{"formula": "bulk CuCl2", "sg": "C2/m", "case": "etch reaction CuCl2(s) + TMEDA(g) → CuCl2(TMEDA)(g) (TMEDA = tetramethylethylenediamine)", "xc": "rev-vdW-DF2//r²SCAN+rVV10", "remark": "only r2SCAN+rVV10 has a lab check's verdict", "overall reaction energy, normalized per atom removed [eV]": -0.09}
{"formula": "Ru(0001) (one adatom)", "case": "reaction Ru* + 2 HCOOH(g) → Ru(HCOO)2(g) + H2(g) at the added Ru atom (originally bonded to 3 Ru), 1.57 nm^2 surface supercell", "xc": "r²SCAN+rVV10", "remark": "not checked against measurements", "overall reaction energy, normalized per atom removed [eV]": 1.65}
{"formula": "(110) facet of NiF2", "case": "reaction Ni* + 2 F* + 2 HCl(g) → Ni vacancy + NiCl2(g) + 2 HF(g) at a top Ni atom (originally bonded to 5 F), 1.20 nm^2 surface supercell", "xc": "HSE06-D3(BJ)//r²SCAN+rVV10", "remark": "r2SCAN+rVV10 missed its lab check on which materials etch", "overall reaction energy, normalized per atom removed [eV]": 3.96}
{"formula": "α-AlF3(01-12) at its fivefold site", "case": "reaction Al* + 3 F* + 2 C2H6(g) → Al vacancy + AlF(C2H5)2(g) + 2 HF(g) at a top Al atom (originally bonded to 5 F), 1.92 nm² cell", "xc": "ωB97M-V//r²SCAN+rVV10", "remark": "r2SCAN+rVV10 missed its lab check on which materials etch", "overall reaction energy, normalized per atom removed [eV]": 9.34}
{"formula": "bulk CoCl2", "sg": "R-3m", "case": "etch reaction CoCl2(s) + 2 NH3(g) → CoCl2(NH3)2(g)", "xc": "HSE06-D3(BJ)//r²SCAN+rVV10", "remark": "only r2SCAN+rVV10 has a lab check's verdict; another spin state is close in energy", "overall reaction energy, normalized per atom removed [eV]": 0.04}
{"formula": "clean In2O3(111), bixbyite (D5_3) structure", "case": "reaction In* + 3 HCl(g) + 2 N2H4(g) → In vacancy holding 3 H + InCl3(N2H4)2(g) at a top In atom (originally bonded to 5 O), 1.78 nm^2 surface supercell", "xc": "HSE06-D3(BJ)//r²SCAN+rVV10", "remark": "not checked against measurements", "overall reaction energy, normalized per atom removed [eV]": -3.76}
{"formula": "clean surface of amorphous Al2O3", "case": "reaction Al* + 3 H(Me2amd)(g) → Al vacancy holding 3 H + Al(Me2amd)3(g) (Me2amd = N,N'-dimethylacetamidinate) at a top Al atom (originally bonded to 3 O), 1.11 nm^2 surface supercell", "xc": "rev-vdW-DF2//r²SCAN+rVV10", "remark": "r2SCAN+rVV10 missed its lab check on which materials etch; one patch of a glass that a learned potential made", "overall reaction energy, normalized per atom removed [eV]": -1.68}
{"formula": "bulk solid MnCl2", "sg": "R-3m", "case": "etch reaction MnCl2(s) + 2 Hacac(g) → Mn(acac)2(g) + 2 HCl(g)", "xc": "HSE06-D3(BJ)//r²SCAN+rVV10", "remark": "only r2SCAN+rVV10 has a lab check's verdict", "overall reaction energy, normalized per atom removed [eV]": 2.32}
{"formula": "bulk solid NiCl2", "sg": "R-3m", "case": "etch reaction NiCl2(s) + 2 H(Me2amd)(g) → Ni(Me2amd)2(g) + 2 HCl(g) (Me2amd = N,N'-dimethylacetamidinate)", "xc": "HSE06-D3(BJ)//r²SCAN+rVV10", "remark": "only r2SCAN+rVV10 has a lab check's verdict", "overall reaction energy, normalized per atom removed [eV]": 3.13}
{"formula": "ZnF2(110)", "case": "reaction Zn* + 2 F* + SiBr4(g) → Zn vacancy + ZnFBr(g) + SiFBr3(g) at a top Zn atom (originally bonded to 5 F), 1.65 nm² cell", "xc": "r²SCAN+rVV10", "remark": "this method missed its lab check on which materials etch", "overall reaction energy, normalized per atom removed [eV]": 2.64}
{"formula": "HfF4 in the amorphous phase", "case": "reaction Hf* + 4 F* + 2 H2(g) → Hf vacancy + HfH2F2(g) + 2 HF(g) at a top Hf atom (originally bonded to 6 F), 1.39 nm^2 surface supercell", "xc": "RPBE//r²SCAN+rVV10", "remark": "r2SCAN+rVV10 missed its lab check on which materials etch; one site of one small amorphous model", "overall reaction energy, normalized per atom removed [eV]": 4.88}
{"formula": "bare wurtzite ZnO(10-10)", "case": "reaction Zn* + 2 HCl(g) + pyridine(g) → Zn vacancy holding 2 H + ZnCl2(py)(g) (py = pyridine) at a top Zn atom (originally bonded to 3 O), 1.34 nm² cell", "xc": "r²SCAN+rVV10", "remark": "not checked against measurements", "overall reaction energy, normalized per atom removed [eV]": -2.32}
{"formula": "ZnCl2(100) (δ polymorph)", "case": "reaction Zn* + 2 Cl* + 2 HCOOH(g) → Zn vacancy + Zn(HCOO)2(g) + 2 HCl(g) at a top Zn atom (originally bonded to 4 Cl), 1.82 nm^2 surface supercell", "xc": "rev-vdW-DF2//r²SCAN+rVV10", "remark": "r2SCAN+rVV10 missed its lab check on which materials etch", "overall reaction energy, normalized per atom removed [eV]": 3.09}
{"formula": "bulk solid YF3", "sg": "Pnma", "case": "etch reaction YF3(s) + HCOOH(g) → YF2(HCOO)(g) + HF(g)", "xc": "r²SCAN+rVV10", "overall reaction energy, normalized per atom removed [eV]": 4.41}
{"formula": "bulk solid MgF2", "sg": "P42/mnm", "case": "etch reaction MgF2(s) + CH3OH(g) → MgF(OCH3)(g) + HF(g)", "xc": "rev-vdW-DF2//r²SCAN+rVV10", "remark": "only r2SCAN+rVV10 has a lab check's verdict", "overall reaction energy, normalized per atom removed [eV]": 4.48}
{"formula": "unmodified β-Ga2O3(010) surface", "case": "reaction Ga* + 3 HCl(g) + 2 PMe3(g) → Ga vacancy holding 3 H + GaCl3(PMe3)2(g) at a top Ga atom (originally bonded to 3 O), 1.37 nm^2 surface supercell", "xc": "r²SCAN+rVV10", "remark": "not checked against measurements; the surface is metastable, as it has a lower form", "overall reaction energy, normalized per atom removed [eV]": -6.37}